Computed values

A hydrogen-for-oxygen substitution in wurtzite beryllium oxide (space group P63mc) was studied in HSE06 (remark: the carriers may be the host's own; a further charge may be stable; this method missed its lab check), where its highest stable charge equals 1 e and its lowest stable charge equals -1 e.

Within harmonic transition-state theory on optB88-vdW//rev-vdW-DF2, the reaction CCHC* → CHC* + C* on Rh(111) precovered with 4.0 CO per nm² (1.01 nm² cell) (remark: the same calculation in rev-vdW-DF2 missed its lab check on clean surfaces' barriers) is found to have a log10 of the forward rate constant in s⁻¹ (200 °C) of 0.7, a log10 of the forward rate constant in s⁻¹ (300 °C) of 3.0, a log10 of the forward rate constant in s⁻¹ (400 °C) of 4.6 and a log10 of the backward rate constant in s⁻¹ (300 °C, per site at unit coverages) of 4.1.

Within HISS, a Si dangling bond (backed by three Si) near the interface of La-doped HfO2/SiO2 on Si(001) (0.7 Å into the Si from interface 1, the upper (001) face of Si against SiO2) (remark: one site in one model; the same calculation in HSE06 failed its lab check) is found to have a transition level above valence band of Si (+1/0) of 0.13 eV and a transition level above valence band of Si (0/-1) of 1.22 eV.

the gas-phase electron-impact dissociative ionization CH2I + e⁻ → I⁺ + CH2 + 2e⁻ was studied in r²SCAN-D4//ωB97X-D3(BJ) (remark: not checked against measurements), where its thermochemical threshold energy at 0 K equals 13.15 eV.

Within transition-state theory on r²SCAN+rVV10, MoCl5 adsorbed on bare Ru(0001) surface (1.01 nm² supercell) is found to have a Arrhenius activation energy of molecular desorption (250 °C) of 5.85 eV, a log10 of the prefactor of molecular desorption in s⁻¹ (250 °C) of 18.4, a log10 of the rate constant of molecular desorption in s⁻¹ (150 °C) of -51.3, a log10 of the rate constant of molecular desorption in s⁻¹ (250 °C) of -37.9, a log10 of the rate constant of molecular desorption in s⁻¹ (350 °C) of -28.9 and a log10 of the rate constant of molecular desorption in s⁻¹ (450 °C) of -22.4.

Within r²SCAN ΔSCF on r²SCAN+rVV10 geometries, a surface Pd atom (bonded to 9 Pd, and to N of the adsorbate; 0.1 Å above the adsorbate-free surface's top heavy atom; one of 2 alike) beside the adsorbed product of the step SiMe3(NMe2) → SiMe3* + NMe2* on pristine Pd(111) (adsorbate coverage of 0.95 per nm²) (remark: its lab check passed, but had no case like this; the product may have lower forms) is found to have a core-level Pd 3d5/2 binding energy (from the Fermi level, calibrated to one measured line) of 335.52 eV, a core-level Pd 3d5/2 binding-energy shift (relative to the substrate's own line) of 0.44 eV, an initial-state part of the Pd 3d5/2 shift (relative to the substrate's own line) of 0.35 eV and a final-state (screening) part of the Pd 3d5/2 shift (relative to the substrate's own line) of 0.09 eV.

An O atom (bonded to 1 In and 2 Ga; 3.10 Å from the defect) at an O vacancy (charge 0; the missing O was bonded to 1 In, 1 Ga and 1 Zn; nearest metals Ga at 1.4 Å, Zn at 1.6 Å, In at 2.4 Å, Ga at 3.1 Å and In at 3.4 Å) in amorphous indium gallium zinc oxide with an atomic ratio of In:Ga:Zn = 1:3:2 was studied in r2SCAN (remark: such values missed their lab check; a learned potential made the glass), where its quadrupole coupling C_Q of ¹⁷O equals 5.19 MHz and its field-gradient asymmetry η equals 0.68.

the gas-phase reaction Hf(NHMe)(NMe2)3 → Hf(NMe2)3 + NHMe was studied in r²SCAN-D4//PBE0-D3(BJ) (remark: not checked against measurements), where its bond dissociation enthalpy at 298 K equals 385.2 kJ/mol.

the aqueous cleavage of the Ge-Ge bond of GeH3-GeH3 (a cluster model of germanium) by OH⁻ (3 further explicit waters, etchant at 1 mol/L, direct path with no adduct) was studied in ωB97M-V/C-PCM//B3LYP-D4 (remark: this method missed its lab check), where its Gibbs energy of the reactant complex relative to the separated reactants (25 °C) equals 42.7 kJ/mol, its Gibbs energy of the first transition state relative to the separated reactants (Ge-O forms, Ge-Ge breaks and H transfer, 25 °C) equals 82.7 kJ/mol, its Gibbs energy of the intermediate relative to the separated reactants (with the bond broken and a new group on the center, 25 °C) equals 71.5 kJ/mol, its Gibbs energy of the second transition state relative to the separated reactants (H transfer, 25 °C) equals 92.6 kJ/mol and its Gibbs energy of the product complex relative to the separated reactants (25 °C) equals 36.7 kJ/mol.

The reaction SiMe3(NMe2) → SiMe3* + NMe2* (dissociative adsorption) on bare MgO(100) facet (1.41 nm² surface cell) was studied in r²SCAN+rVV10, where its zero-point correction to the adsorption energy before reaction equals -0.01 eV and its zero-point correction to the reaction energy (from the separated reactants to the product) equals -0.03 eV.

Within optB88-vdW//r²SCAN+rVV10, the reaction MoCl5 → MoCl4* + Cl* at a full inhibitor layer of butanethiol (bound by BuSH → C4H9* + S* + ½ H2; 2.7 per nm²) on bare W(110) (1.48 nm² cell) (remark: not checked against measurements; its electronic state is in doubt; the inhibitors move aside, over an unknown barrier) is found to have a transition-state energy (relative to the separated reactants) of -4.24 eV, an activation barrier (from the adsorbed state) of 0.18 eV and a shift of the transition-state energy by the inhibitor (inhibited less uninhibited surface, each at its best site) of 1.75 eV.

The reaction SiH2(g) → SiH2* (addition to dangling bonds; the Si atom bridges the two sites) at two neighbouring atoms of a step's edge (bare Si and bare Si) on otherwise H-covered 4H-SiC(000-1) with bilayer steps (2.62 nm² cell) was studied in rev-vdW-DF2//r²SCAN+rVV10 (remark: r2SCAN+rVV10 missed its lab check on barriers; a spin crossing wasn't calculated; a structure isn't fully relaxed; its electronic state is in doubt; the saddle may be that of another motion), where its transition-state energy (relative to the separated reactants) equals -2.50 eV.

Within LC-ωPBE-D3(BJ)/SMD//B3LYP-D4, the aqueous oxidation of the Ge-Ge bond of GeHF2-GeH3 (a cluster model of germanium) by HO2⁻ (3 further explicit waters, etchant at 1 mol/L, multistep oxidation) (remark: this method missed its lab check; ωB97M-V's barriers for Ge and SiGe are far above those from measured etch rates) is found to have a Gibbs energy barrier at 25 °C (largest rise from the reactants or any minimum reached first, even off the path) of 126.5 kJ/mol and a log10 of the Eyring rate per bond in s⁻¹ (25 °C, 1 mol/L of etchant) of -9.4.

A Zn atom (bonded to 4 O; 3.63 Å from the defect) at interstitial H (charge -1; as H on metal; nearest metals Ga at 1.6 Å, Ga at 2.3 Å, Zn at 2.6 Å, Zn at 3.1 Å and Zn at 3.3 Å) in amorphous indium gallium zinc oxide with an atomic ratio of In:Ga:Zn = 1:3:6 was studied in HSE06 on r²SCAN geometries (remark: such values missed their lab check; a learned potential made the glass; usually not the lowest form at this charge), where its quadrupole coupling C_Q of ⁶⁷Zn equals -17.4 MHz.

electron-impact production of O⁺ from gaseous TeO with neutral Te and 2 free electrons in the final state was studied in ωB97M-V//ωB97X-D3(BJ) (remark: not checked against measurements), where its thermochemical threshold energy at 0 K equals 17.35 eV.

the gas-phase ion-pair formation e⁻ + LaCl2(SH) → LaCl2⁺ + SH⁻ + e⁻ was studied in r²SCAN-D4//ωB97X-D3(BJ) (remark: not checked against measurements), where its thermochemical threshold energy at 0 K equals 7.62 eV.